First-principles data

At the binary-encounter-Bethe (BEB) theory on G0W0 levels//ωB97X-D3(BJ) level, gaseous AuMe(N2) (name: (dinitrogen)(methyl)gold) (remark: not checked against measurements) shows an electron-impact TICS at 10 eV of 0.139 Å², an electron-impact TICS at 12 eV of 0.825 Å², an electron-impact TICS at 15 eV of 2.47 Å², an electron-impact TICS at 20 eV of 5.20 Å², an electron-impact TICS at 30 eV of 9.21 Å² and an electron-impact TICS at 50 eV of 12.4 Å².

According to binary-encounter-Bethe (BEB) theory on G0W0 levels//ωB97X-D3(BJ), gaseous VO2Cl (name: chlorodioxovanadium) (remark: not checked against measurements) has a maximum total ionisation cross section by electron impact of 9.51 Å² and a position of the maximum in the electron ionisation cross-section of 88 eV.

At the HSE06 level, the Hf(Ge) defect in α-quartz germanium dioxide (charge +1, spin 1/2, about C1 symmetry, nucleus: O with 1 Ge at 1.74 Å and 1 Hf at 1.90 Å, 3.05 Å from the atom with the most spin) shows a ¹⁷O HFC principal value A_ii (lowest in magnitude) of 2.97 MHz, a ¹⁷O principal hyperfine coupling constant (middle by magnitude) of 3.45 MHz, a ¹⁷O principal hyperfine coupling constant (largest in magnitude) of -25.5 MHz and a core-polarization contribution to the ¹⁷O isotropic hyperfine coupling constant of 8.29 MHz.

According to r²SCAN, the Ni(Mg) defect in MgO2Zn (Pmc2_1, No. 26) (an ordered alloy) has a nickel Bader net charge at a total defect charge of +1 of 1.48 e and a nickel Bader net charge at a total defect charge of 0 of 1.23 e.

At the r²SCAN level, an N dangling bond, backed by two Si, with its N atom replaced by S, near the Si(001)/Si2N2O interface (0.4 Å into the amorphous Si2N2O from interface 1) (remark: one site in one model; a metastable level in HSE06; the defect moves or rebonds away from this site; a nearby site is lower; a lower state of another sort isn't counted; includes a wider rearrangement of the stack; its depth differs with its charge; the same calculation in HSE06 missed its lab check) shows an E(+2/+1) − E_V, with E_V of Si of 0.41 eV.

At the r²SCAN level, an O atom (of a hydroxyl; neighbours Ga at 1.85 Å (which has 4 O), Ga at 2.09 Å (5 O); H at 0.987 Å; 0.99 Å from the defect) at interstitial H (charge +1; as a hydroxyl; nearest metals Ga at 2.3 Å, Ga at 2.4 Å, Ga at 2.6 Å, Zn at 2.6 Å and Zn at 3.0 Å) in a-Ga-Zn-O (cation ratio Ga:Zn = 2:1) (remark: such values missed their lab check; a learned potential made the glass) shows an oxygen-17 quadrupolar coupling C_Q of 6.23 MHz and an electric-field-gradient (EFG) asymmetry η of 0.33.

According to DD-r2SCAN, the In(Si)–S(Si) complex in diamond cubic silicon (net spin 0 μB at charge +1 and 1 μB at charge 0) (remark: such barriers missed their lab check, and real ones can be far lower) has an electron capture barrier from Marcus theory (initial charge state +1) of 0.22 eV.

According to r2SCAN molecular dynamics, the recoil ejection of Cl from the surface of chlorinated α-Al2O3(0001), with 5.1 terminal Cl and 5.1 bridging OH per nm² (kick along the outward normal to the Cl atom, which has 1 Cl-Al bond to the surface and is outermost, 1.37 nm² cell at 0 K, one trajectory after a recoil of 6.463 eV) has a Cl height change z(8.8 fs) − z(0) of 0.50 Å, a Cl height change z(19.3 fs) − z(0) of 1.02 Å, a Cl height change z(31.3 fs) − z(0) of 1.51 Å, a Cl height change z(47.8 fs) − z(0) of 2.03 Å and a Cl height change z(67.3 fs) − z(0) of 2.53 Å.

At the RPBE//rev-vdW-DF2 level, O adatom on the Ru(10-15) surface with an initial O areal density of 11.8 nm⁻² (1.35 nm² cell) (remark: the same calculation in rev-vdW-DF2 missed its lab check on clean surfaces; the layer rearranges into a higher form than its reference, and a lower one may exist; the search may have missed a lower arrangement of the layer) shows a formation energy ΔE_f with respect to gaseous H2O and H2 of 1.43 eV and an E_ads − E_ads(clean surface), positive if weaker of 1.90 eV.

According to LAK on r2SCAN geometries, a Zn atom (bonded to 4 O; 2.38 Å from the defect) at interstitial H (charge +1; as a hydroxyl; nearest metals Zn at 2.4 Å, Zn at 2.5 Å, Zn at 2.6 Å, Zn at 3.2 Å and Zn at 3.2 Å) in a-Ga-Zn-O (cation ratio Ga:Zn = 1:2) (remark: such values missed their lab check; a learned potential made the glass) has an electric quadrupole interaction constant C_Q(⁶⁷Zn) of 21.4 MHz.

According to harmonic transition-state theory on optB88-vdW//rev-vdW-DF2, the reaction Ru(EtCp)2* → Ru(EtCp)* + (EtCp)* on Al-terminated RuAl(100) precovered with 4.3 C2H5 per nm² (1.61 nm² cell) (remark: the same calculation in rev-vdW-DF2 missed its lab check on clean surfaces' barriers; the saddle has no imaginary mode on a rigid slab; DFT didn't follow the whole path; may be too fast, as any rise to the separated fragments isn't counted) has a decadic logarithm of the forward rate coefficient in s⁻¹ at 200 °C of -14.9, a decadic logarithm of the forward rate coefficient in s⁻¹ at 300 °C of -10.0, a decadic logarithm of the forward rate coefficient in s⁻¹ at 400 °C of -6.6 and a log10 of the unblocked reaction probability per gas-surface encounter at 300 °C (no blocking by the layer) of -20.9.

At the r2SCAN on r2SCAN+rVV10 geometries level, a surface Ta atom (bonded to H and 10 Ta; level with the adsorbate-free surface's top heavy atom; one of 3 alike) beside reacted GeH4 (split into GeH (on Ta) and 3 × H (on Ta)) on clean Ta(110) (coverage 0.81 per nm²) (remark: other products may be lower) shows a Bader atomic charge q(Ta) in the electronic ground state of 0.06 e, a net Bader charge of the core-ionized tantalum atom, core-hole charge included of -0.63 e and a range (max − min) of Ta 4f7/2 shifts over like atoms in the initial-state approximation of 0.14 eV.